When the tetragonal NbIr4Al5 (110) surface (P4/mmm, no. 123) (4.2-Å-thick slab) is calculated with optB88-vdW (remark: doubtful: it includes the strain energy of another functional's geometry), the γ_surf is 2.06 J/m2.
When the (110) surface of cubic Cs2NaAlF6 (Fm-3m) (6.1 Å film) is calculated with GGA-PBEsol, the γ_surf is 0.36 J/m2.
We ran HSE on the monoclinic VPt4Pd2 (110) surface (C2/m, no. 12) (7.0-Å-thick slab) (remark: doubtful: it includes the strain energy of another functional's geometry) and found that its γ_surf is 1.74 J/m2.
When the orthorhombic Ba2PbF6 (001) surface (Immm, no. 71) (12.8-Å-thick slab) is calculated with vdW-DF (remark: doubtful: it includes the strain energy of another functional's geometry), the γ_surf is 0.63 J/m2.
When the monoclinic IrBi2 (001) surface (C2/m, no. 12) (11.7-Å-thick slab) is calculated with r²SCAN, the γ_surf is 0.53 J/m2.
We ran MACE-MPA-0 (machine-learned potential) on the (111) surface of Cs2CeCl6 (Fm-3m) (18.3 Å film) and found that its γ_surf is 0.04 J/m2.
We ran SevenNet-0 (machine-learned potential) on the hexagonal MgIrGe (10-10) surface (P-62m, no. 189) (11.4-Å-thick slab) and found that its γ_surf is 1.10 J/m2.
When the (11-20) surface of NaFeO6I (P312) (10.0 Å film) is calculated with LDA+U (remark: doubtful: it includes the strain energy of another functional's geometry), the γ_surf is 1.24 J/m2.